DFT results

HSE gives the neutral indium self-interstitial (In_{i}) in InCrGaF6 [C2] (simulation box of 27 atoms) a maximum change in position of a host atom of 1.697 angstrom.